Computed values

We ran DFT-r2SCAN on an O atom (bonded to 1 In and 3 Ga; to 1 In and 2 Ga without the defect; 2.70 Å from the defect) at an O vacancy with two H 3.9 and 4.1 Å away (charge 0; as two H on metals; the missing O was bonded to 3 Ga; the metals nearest to the vacant site are Ga at 2.1 Å, Ga at 2.1 Å, Ga at 2.8 Å, Ga at 2.9 Å and Ga at 2.9 Å) in a-InGaO (In:Ga = 1:5) (remark: not checked against measurements; a learned potential made the glass; includes a lasting rearrangement of the glass; with the core hole its sign may differ) and found that its initial-state O 1s binding energy relative to the average for oxygen in the defect-free film is -0.02 eV and its change in the atom's initial-state O 1s binding energy on introducing the defect is -0.18 eV.
We ran DFT-r2SCAN on an O atom (bonded to 2 In and 1 Ga; 3.19 Å from the defect) at an O vacancy (charge +2; the missing O was bonded to 1 Ga and 3 Zn; nearest metals Zn at 2.4 Å, Zn at 2.5 Å, Zn at 2.6 Å, Ga at 2.7 Å and In at 3.1 Å) in amorphous multicomponent oxide with In, Ga and Zn cations in a mole ratio of 3:2:1 (remark: not checked against measurements; a learned potential made the glass; without the cell's charged background, about 0.2 eV higher per unit of positive charge; with the core hole its sign may differ) and found that its initial-state O 1s binding energy relative to the average for oxygen in the defect-free film is -0.17 eV and its change in the atom's initial-state O 1s binding energy on introducing the defect is 0.00 eV.
When an O atom (bonded to 4 In; 3.10 Å from the defect) at interstitial H (charge +1; as a hydroxyl; nearest metals In at 2.6 Å, In at 2.6 Å, In at 2.6 Å, In at 2.7 Å and In at 2.8 Å) in am-In2O3 is calculated with DFT-r2SCAN (remark: not checked against measurements; a learned potential made the glass; without the cell's charged background, about 0.2 eV higher per unit of positive charge; with the core hole its sign may differ), the initial-state O 1s binding energy relative to the average for oxygen in the defect-free film is 0.27 eV and the change in the atom's initial-state O 1s binding energy on introducing the defect is 0.29 eV.
We ran DFT-r2SCAN on an O atom (bonded to 1 In, 1 Ga and 1 Zn; 3.75 Å from the defect) at an O vacancy (charge +2; the missing O was bonded to 3 In and 1 Zn; nearest metals Zn at 2.1 Å, In at 2.3 Å, In at 2.4 Å, In at 2.6 Å and Ga at 3.8 Å) in amorphous In-Ga-Zn oxide (In:Ga:Zn = 3:1:1) (remark: not checked against measurements; a learned potential made the glass; without the cell's charged background, about 0.2 eV higher per unit of positive charge; with the core hole its sign may differ) and found that its initial-state O 1s binding energy relative to the average for oxygen in the defect-free film is 0.04 eV and its change in the atom's initial-state O 1s binding energy on introducing the defect is 0.16 eV.
We ran DFT-r2SCAN on an O atom (bonded to 3 Ga; 3.23 Å from the defect) (the lower in shift of 2 such) at interstitial H (charge -1; as a hydroxyl; nearest metals Ga at 2.4 Å, Ga at 2.6 Å, Ga at 2.6 Å, Ga at 2.7 Å and Ga at 2.8 Å) in am-Ga2O3 (remark: not checked against measurements; a learned potential made the glass; metals trap two of the electrons; includes a lasting rearrangement of the glass; without the cell's charged background, about 0.2 eV higher per unit of positive charge; with the core hole its sign may differ) and found that its initial-state O 1s binding energy relative to the average for oxygen in the defect-free film is -0.73 eV and its change in the atom's initial-state O 1s binding energy on introducing the defect is -0.06 eV.
When an O atom (bonded to 2 In and 1 Ga; 2.96 Å from the defect) at interstitial H (charge -1; as H on metal; nearest metals Zn at 1.8 Å, In at 1.8 Å, Zn at 3.2 Å, Ga at 3.4 Å and Ga at 3.7 Å) in amorphous multicomponent oxide with In, Ga and Zn cations in a mole ratio of 4:1:1 is calculated with DFT-r2SCAN (remark: not checked against measurements; a learned potential made the glass; usually not the lowest form at this charge; includes a lasting rearrangement of the glass; without the cell's charged background, about 0.2 eV higher per unit of positive charge; with the core hole its sign may differ), the initial-state O 1s binding energy relative to the average for oxygen in the defect-free film is -0.05 eV and the change in the atom's initial-state O 1s binding energy on introducing the defect is 0.13 eV.
When an O atom (bonded to 2 In and 2 Zn; to 2 In and 1 Zn without the defect; 2.39 Å from the defect) at interstitial H (charge -1; as H on metal; nearest metals Zn at 1.7 Å, In at 1.9 Å, In at 2.8 Å, Zn at 2.8 Å and Zn at 2.9 Å) in amorphous In-Zn oxide (In:Zn = 1:5) is calculated with DFT-r2SCAN (remark: not checked against measurements; a learned potential made the glass; usually not the lowest form at this charge; without the cell's charged background, about 0.2 eV higher per unit of positive charge; with the core hole its sign may differ), the initial-state O 1s binding energy relative to the average for oxygen in the defect-free film is -0.65 eV and the change in the atom's initial-state O 1s binding energy on introducing the defect is -0.25 eV.
When an O atom (bonded to 3 In and 1 Ga; 2.88 Å from the defect) at interstitial H (charge -1; as a hydroxyl; nearest metals In at 2.4 Å, Ga at 2.6 Å, In at 2.6 Å, In at 2.7 Å and In at 2.8 Å) in a-InGaO (In:Ga = 3:1) is calculated with DFT-r2SCAN (remark: not checked against measurements; a learned potential made the glass; it may ionize in a larger cell; metals trap two of the electrons, and in HSE06 such forms are almost never as stable as charge +1; without the cell's charged background, about 0.2 eV higher per unit of positive charge; with the core hole its sign may differ), the initial-state O 1s binding energy relative to the average for oxygen in the defect-free film is -0.44 eV and the change in the atom's initial-state O 1s binding energy on introducing the defect is -0.23 eV.
When an O atom (bonded to 1 In and 2 Ga; 3.09 Å from the defect) at an O vacancy holding two H (charge +2; as one H on metal and a hydroxyl; the missing O was bonded to 2 In and 1 Ga; nearest metals Ga at 1.9 Å, In at 2.7 Å, Ga at 3.0 Å, Ga at 3.2 Å and In at 3.4 Å) in a-InGaO (In:Ga = 1:2) is calculated with DFT-r2SCAN (remark: not checked against measurements; a learned potential made the glass; without the cell's charged background, about 0.2 eV higher per unit of positive charge; with the core hole its sign may differ), the initial-state O 1s binding energy relative to the average for oxygen in the defect-free film is -0.24 eV and the change in the atom's initial-state O 1s binding energy on introducing the defect is 0.26 eV.
When an O atom (bonded to 3 Ga; 2.96 Å from the defect) at an O vacancy with one H 2.5 Å away (charge +1; as H on metal; the missing O was bonded to 3 Ga; the metals nearest to the vacant site are Ga at 1.8 Å, Ga at 2.2 Å, Ga at 2.3 Å, Zn at 2.8 Å and Ga at 3.1 Å) in amorphous multicomponent oxide with In, Ga and Zn cations in a mole ratio of 1:4:1 is calculated with DFT-r2SCAN (remark: not checked against measurements; a learned potential made the glass; without the cell's charged background, about 0.2 eV higher per unit of positive charge; with the core hole its sign may differ), the initial-state O 1s binding energy relative to the average for oxygen in the defect-free film is -0.01 eV and the change in the atom's initial-state O 1s binding energy on introducing the defect is -0.19 eV.
When an O atom (bonded to 2 In and 2 Zn; 3.22 Å from the defect) at an O vacancy holding one H (charge +1; as H on metal; the missing O was bonded to 1 In, 1 Ga and 1 Zn; nearest metals Ga at 1.7 Å, Zn at 1.8 Å, In at 2.3 Å, Zn at 3.4 Å and In at 3.5 Å) in amorphous In-Ga-Zn oxide (In:Ga:Zn = 5:1:3) is calculated with DFT-r2SCAN (remark: not checked against measurements; a learned potential made the glass; without the cell's charged background, about 0.2 eV higher per unit of positive charge; with the core hole its sign may differ), the initial-state O 1s binding energy relative to the average for oxygen in the defect-free film is -0.10 eV and the change in the atom's initial-state O 1s binding energy on introducing the defect is 0.17 eV.
We ran DFT-r2SCAN on an O atom (bonded to 2 Ga and 1 Zn; 3.22 Å from the defect) at an O vacancy with one H 3.9 Å away (charge +1; as H on metal; the missing O was bonded to 3 Ga; the metals nearest to the vacant site are Ga at 1.8 Å, Ga at 2.1 Å, Ga at 2.4 Å, Ga at 2.9 Å and Ga at 3.2 Å) in a-GaZnO (Ga:Zn = 5:1) (remark: not checked against measurements; a learned potential made the glass; without the cell's charged background, about 0.2 eV higher per unit of positive charge; with the core hole its sign may differ) and found that its initial-state O 1s binding energy relative to the average for oxygen in the defect-free film is -0.10 eV and its change in the atom's initial-state O 1s binding energy on introducing the defect is 0.22 eV.
When an O atom (bonded to 3 Ga; 3.26 Å from the defect) at interstitial H (charge -1; as a hydroxyl; nearest metals Ga at 2.4 Å, Ga at 2.5 Å, In at 3.1 Å, Ga at 3.3 Å and Ga at 3.3 Å) in amorphous multicomponent oxide with In, Ga and Zn cations in a mole ratio of 1:2:1 is calculated with DFT-r2SCAN (remark: not checked against measurements; a learned potential made the glass; metals trap two of the electrons, and in HSE06 such forms are almost never as stable as charge +1; includes a lasting rearrangement of the glass; without the cell's charged background, about 0.2 eV higher per unit of positive charge; with the core hole its sign may differ), the initial-state O 1s binding energy relative to the average for oxygen in the defect-free film is 1.00 eV and the change in the atom's initial-state O 1s binding energy on introducing the defect is 0.11 eV.
We ran DFT-r2SCAN on an O atom (bonded to 1 Ga and 3 Zn; 3.01 Å from the defect) at interstitial H (charge -1; as a hydroxyl; nearest metals Zn at 2.2 Å, Ga at 2.5 Å, Zn at 2.5 Å, Zn at 2.7 Å and Ga at 3.0 Å) in a-GaZnO (Ga:Zn = 1:1) (remark: not checked against measurements; a learned potential made the glass; metals trap two of the electrons; without the cell's charged background, about 0.2 eV higher per unit of positive charge; with the core hole its sign may differ) and found that its initial-state O 1s binding energy relative to the average for oxygen in the defect-free film is 0.03 eV and its change in the atom's initial-state O 1s binding energy on introducing the defect is -0.57 eV.
We ran DFT-r2SCAN on an O atom (bonded to 2 In and 1 Ga; 3.24 Å from the defect) at an O vacancy with one H 3.6 Å away (charge -1; as H on metal; the missing O was bonded to 1 In, 2 Ga and 1 Zn; the metals nearest to the vacant site are Ga at 1.3 Å, In at 1.7 Å, Zn at 2.7 Å, Ga at 3.1 Å and Zn at 3.3 Å) in amorphous In-Ga-Zn oxide (In:Ga:Zn = 2:1:3) (remark: not checked against measurements; a learned potential made the glass; metals trap two of the electrons, and in HSE06 such forms are almost never as stable as charge +1; without the cell's charged background, about 0.2 eV higher per unit of positive charge; with the core hole its sign may differ) and found that its initial-state O 1s binding energy relative to the average for oxygen in the defect-free film is 0.29 eV and its change in the atom's initial-state O 1s binding energy on introducing the defect is -0.19 eV.
We ran DFT-r2SCAN on an O atom (bonded to 2 Ga and 1 Zn; 3.84 Å from the defect) at an O vacancy holding one H (charge -1; as H on metal; the missing O was bonded to 3 Ga; nearest metals Ga at 1.5 Å, Ga at 1.7 Å, Ga at 2.1 Å, Zn at 3.6 Å and Ga at 3.6 Å) in amorphous Ga-Zn oxide (Ga:Zn = 2:1) (remark: not checked against measurements; a learned potential made the glass; metals trap two of the electrons; without the cell's charged background, about 0.2 eV higher per unit of positive charge; with the core hole its sign may differ) and found that its initial-state O 1s binding energy relative to the average for oxygen in the defect-free film is -0.69 eV and its change in the atom's initial-state O 1s binding energy on introducing the defect is -0.06 eV.
When an O atom (bonded to 4 Zn; 3.37 Å from the defect) at interstitial H (charge +1; as a hydroxyl; nearest metals Ga at 2.4 Å, Zn at 2.6 Å, Zn at 2.6 Å, Ga at 2.8 Å and Zn at 3.1 Å) in amorphous multicomponent oxide with In, Ga and Zn cations in a mole ratio of 1:3:6 is calculated with DFT-r2SCAN (remark: not checked against measurements; a learned potential made the glass; without the cell's charged background, about 0.2 eV higher per unit of positive charge; with the core hole its sign may differ), the initial-state O 1s binding energy relative to the average for oxygen in the defect-free film is -0.34 eV and the change in the atom's initial-state O 1s binding energy on introducing the defect is 0.11 eV.
We ran DFT-r2SCAN on an O atom (bonded to 4 In; 3.41 Å from the defect) at an O vacancy (charge +2; the missing O was bonded to 2 In and 1 Ga; nearest metals In at 2.0 Å, In at 2.1 Å, Ga at 2.4 Å, In at 2.9 Å and Ga at 3.4 Å) in a-InGaO (In:Ga = 2:1) (remark: not checked against measurements; a learned potential made the glass; includes a lasting rearrangement of the glass; without the cell's charged background, about 0.2 eV higher per unit of positive charge; with the core hole its sign may differ) and found that its initial-state O 1s binding energy relative to the average for oxygen in the defect-free film is -0.27 eV and its change in the atom's initial-state O 1s binding energy on introducing the defect is 0.02 eV.
We ran DFT-r2SCAN on an O atom (bonded to 4 Zn; 2.67 Å from the defect) at an O vacancy holding one H (charge -1; as H on metal; the missing O was bonded to 1 Ga and 3 Zn; nearest metals Ga at 1.6 Å, Zn at 1.8 Å, Zn at 2.1 Å, Zn at 2.7 Å and Ga at 3.2 Å) in a-GaZnO (Ga:Zn = 1:5) (remark: not checked against measurements; a learned potential made the glass; metals trap two of the electrons, and in HSE06 such forms are almost never as stable as charge +1; without the cell's charged background, about 0.2 eV higher per unit of positive charge; with the core hole its sign may differ) and found that its initial-state O 1s binding energy relative to the average for oxygen in the defect-free film is 0.23 eV and its change in the atom's initial-state O 1s binding energy on introducing the defect is 0.28 eV.
When an O atom (bonded to 2 In and 2 Zn; 3.19 Å from the defect) at an O vacancy (charge 0; the missing O was bonded to 1 In, 1 Ga and 1 Zn; nearest metals Ga at 1.7 Å, Zn at 1.9 Å, In at 2.4 Å, Zn at 3.0 Å and Zn at 3.5 Å) in amorphous multicomponent oxide with In, Ga and Zn cations in a mole ratio of 4:2:3 is calculated with DFT-r2SCAN (remark: not checked against measurements; a learned potential made the glass; with the core hole its sign may differ), the initial-state O 1s binding energy relative to the average for oxygen in the defect-free film is 0.42 eV and the change in the atom's initial-state O 1s binding energy on introducing the defect is 0.09 eV.
We ran DFT-r2SCAN on an O atom (bonded to 2 In and 1 Zn; 3.38 Å from the defect) at an O vacancy holding one H (charge -1; as H on metal; the missing O was bonded to 1 In, 1 Ga and 1 Zn; nearest metals Zn at 1.7 Å, In at 1.9 Å, Ga at 2.3 Å, Ga at 2.6 Å and Ga at 3.1 Å) in amorphous InGaZnO4 (remark: not checked against measurements; a learned potential made the glass; it may ionize in a larger cell; metals trap two of the electrons, and in HSE06 such forms are almost never as stable as charge +1; without the cell's charged background, about 0.2 eV higher per unit of positive charge; with the core hole its sign may differ) and found that its initial-state O 1s binding energy relative to the average for oxygen in the defect-free film is -0.41 eV and its change in the atom's initial-state O 1s binding energy on introducing the defect is -0.13 eV.
When an O atom (bonded to 1 Ga and 2 Zn; 3.81 Å from the defect) at an O vacancy (charge +2; the missing O was bonded to 1 Ga and 2 Zn; nearest metals Zn at 1.8 Å, Ga at 1.9 Å, Zn at 2.2 Å, Ga at 3.1 Å and Zn at 3.4 Å) in a-GaZnO (Ga:Zn = 1:2) is calculated with DFT-r2SCAN (remark: not checked against measurements; a learned potential made the glass; includes a lasting rearrangement of the glass; without the cell's charged background, about 0.2 eV higher per unit of positive charge; with the core hole its sign may differ), the initial-state O 1s binding energy relative to the average for oxygen in the defect-free film is -0.10 eV and the change in the atom's initial-state O 1s binding energy on introducing the defect is -0.20 eV.
When an O atom (neighbours Zn at 2.04 Å (which has 4 O), In at 2.07 Å (5 O), In at 2.11 Å (5 O), Zn at 2.15 Å (4 O); 3.03 Å from the defect) at interstitial H (charge -1; as H on metal; nearest metals Zn at 1.6 Å, Zn at 2.4 Å, In at 2.7 Å, In at 3.3 Å and In at 3.4 Å) in amorphous In-Zn oxide (In:Zn = 2:1) is calculated with DFT-r2SCAN (remark: not checked against measurements; a learned potential made the glass; usually not the lowest form at this charge; without the cell's charged background, about 0.2 eV higher per unit of positive charge; with the core hole its sign may differ), the initial-state O 1s binding energy relative to the average for oxygen in the defect-free film is 0.35 eV and the change in the atom's initial-state O 1s binding energy on introducing the defect is -0.38 eV.
When an O atom (bonded to 4 In and 1 Ga; 3.23 Å from the defect) at an O vacancy holding one H (charge -1; as H on metal; the missing O was bonded to 1 In and 2 Ga; nearest metals Ga at 1.6 Å, Ga at 1.6 Å, In at 2.3 Å, In at 3.4 Å and Ga at 3.6 Å) in a-InGaO (In:Ga = 1:1) is calculated with DFT-r2SCAN (remark: not checked against measurements; a learned potential made the glass; metals trap two of the electrons, and in HSE06 such forms are almost never as stable as charge +1; without the cell's charged background, about 0.2 eV higher per unit of positive charge; with the core hole its sign may differ), the initial-state O 1s binding energy relative to the average for oxygen in the defect-free film is -0.37 eV and the change in the atom's initial-state O 1s binding energy on introducing the defect is -0.04 eV.
When an O atom (bonded to 1 In and 3 Zn; 3.87 Å from the defect) at an O vacancy (charge +2; the missing O was bonded to 2 In and 2 Zn; nearest metals In at 2.2 Å, Zn at 2.3 Å, Zn at 2.5 Å, In at 2.7 Å and Zn at 2.9 Å) in a-InZnO (In:Zn = 1:1) is calculated with DFT-r2SCAN (remark: not checked against measurements; a learned potential made the glass; includes a lasting rearrangement of the glass; without the cell's charged background, about 0.2 eV higher per unit of positive charge; with the core hole its sign may differ), the initial-state O 1s binding energy relative to the average for oxygen in the defect-free film is 0.39 eV and the change in the atom's initial-state O 1s binding energy on introducing the defect is 0.31 eV.
We ran DFT-r2SCAN on an O atom (bonded to 4 Zn; 2.80 Å from the defect) at interstitial H (charge -1; as H on metal; nearest metals Zn at 1.7 Å, Zn at 1.8 Å, Zn at 2.4 Å, Zn at 3.0 Å and Zn at 3.3 Å) in a-InZnO (In:Zn = 1:3) (remark: not checked against measurements; a learned potential made the glass; it may ionize in a larger cell; usually not the lowest form at this charge; without the cell's charged background, about 0.2 eV higher per unit of positive charge; with the core hole its sign may differ) and found that its initial-state O 1s binding energy relative to the average for oxygen in the defect-free film is -0.40 eV and its change in the atom's initial-state O 1s binding energy on introducing the defect is -0.15 eV.
When an O atom (bonded to 1 Ga and 3 Zn; to 1 In, 1 Ga and 2 Zn without the defect; 3.51 Å from the defect) at interstitial H (charge -1; as a hydroxyl; nearest metals Zn at 2.3 Å, Zn at 2.7 Å, Zn at 2.7 Å, Ga at 2.8 Å and In at 2.8 Å) in amorphous multicomponent oxide with In, Ga and Zn cations in a mole ratio of 1:1:4 is calculated with DFT-r2SCAN (remark: not checked against measurements; a learned potential made the glass; metals trap two of the electrons, and in HSE06 such forms are almost never as stable as charge +1; includes a lasting rearrangement of the glass; without the cell's charged background, about 0.2 eV higher per unit of positive charge; with the core hole its sign may differ), the initial-state O 1s binding energy relative to the average for oxygen in the defect-free film is 0.23 eV and the change in the atom's initial-state O 1s binding energy on introducing the defect is 0.18 eV.
We ran DFT-r2SCAN on an O atom (bonded to 4 In; 3.11 Å from the defect) at an O vacancy with one H 2.8 Å away (charge -1; as H on metal; the missing O was bonded to 2 In, 1 Ga and 1 Zn; the metals nearest to the vacant site are In at 1.5 Å, In at 2.1 Å, Zn at 2.2 Å, Ga at 2.2 Å and Ga at 3.4 Å) in amorphous multicomponent oxide with In, Ga and Zn cations in a mole ratio of 3:1:2 (remark: not checked against measurements; a learned potential made the glass; metals trap two of the electrons, and in HSE06 such forms are almost never as stable as charge +1; without the cell's charged background, about 0.2 eV higher per unit of positive charge; with the core hole its sign may differ) and found that its initial-state O 1s binding energy relative to the average for oxygen in the defect-free film is 0.16 eV and its change in the atom's initial-state O 1s binding energy on introducing the defect is -0.18 eV.
We ran DFT-r2SCAN on an O atom (bonded to 1 In, 2 Ga and 1 Zn; 3.99 Å from the defect) at an O vacancy (charge +2; the missing O was bonded to 1 In and 2 Ga; nearest metals Ga at 1.9 Å, Ga at 2.3 Å, In at 2.5 Å, In at 3.0 Å and Ga at 3.2 Å) in amorphous multicomponent oxide with In, Ga and Zn cations in a mole ratio of 2:3:1 (remark: not checked against measurements; a learned potential made the glass; without the cell's charged background, about 0.2 eV higher per unit of positive charge; with the core hole its sign may differ) and found that its initial-state O 1s binding energy relative to the average for oxygen in the defect-free film is 1.07 eV and its change in the atom's initial-state O 1s binding energy on introducing the defect is 0.44 eV.
We ran DFT-r2SCAN on an O atom (bonded to 3 In and 1 Ga; 3.78 Å from the defect) at interstitial H (charge -1; as a hydroxyl; nearest metals Zn at 2.5 Å, In at 2.6 Å, In at 2.8 Å, In at 2.9 Å and In at 3.3 Å) in amorphous multicomponent oxide with In, Ga and Zn cations in a mole ratio of 10:1:1 (remark: not checked against measurements; a learned potential made the glass; it may ionize in a larger cell; metals trap two of the electrons, and in HSE06 such forms are almost never as stable as charge +1; without the cell's charged background, about 0.2 eV higher per unit of positive charge; with the core hole its sign may differ) and found that its initial-state O 1s binding energy relative to the average for oxygen in the defect-free film is 0.64 eV and its change in the atom's initial-state O 1s binding energy on introducing the defect is 0.58 eV.
We ran DFT-r2SCAN on an O atom (bonded to 2 Ga and 1 Zn; to 1 In, 2 Ga and 1 Zn without the defect; 1.63 Å from the defect) at an O vacancy (charge +2; the missing O was bonded to 2 Ga and 1 Zn; nearest metals Ga at 1.8 Å, Zn at 1.9 Å, Ga at 2.7 Å, Ga at 2.7 Å and Ga at 3.4 Å) in amorphous multicomponent oxide with In, Ga and Zn cations in a mole ratio of 2:1:1 (remark: not checked against measurements; a learned potential made the glass; without the cell's charged background, about 0.2 eV higher per unit of positive charge; with the core hole its sign may differ) and found that its initial-state O 1s binding energy relative to the average for oxygen in the defect-free film is 0.14 eV and its change in the atom's initial-state O 1s binding energy on introducing the defect is -0.22 eV.
When an O atom (bonded to 4 Zn; 2.72 Å from the defect) at an O vacancy with one H 2.9 Å away (charge -1; as H on metal; the missing O was bonded to 4 Zn; the metals nearest to the vacant site are Zn at 1.5 Å, Zn at 1.6 Å, Zn at 1.8 Å, Zn at 2.3 Å and Zn at 3.2 Å) in amorphous In-Zn oxide (In:Zn = 1:2) is calculated with DFT-r2SCAN (remark: not checked against measurements; a learned potential made the glass; it may ionize in a larger cell; metals trap two of the electrons, and in HSE06 such forms are almost never as stable as charge +1; without the cell's charged background, about 0.2 eV higher per unit of positive charge; with the core hole its sign may differ), the initial-state O 1s binding energy relative to the average for oxygen in the defect-free film is -0.31 eV and the change in the atom's initial-state O 1s binding energy on introducing the defect is -0.24 eV.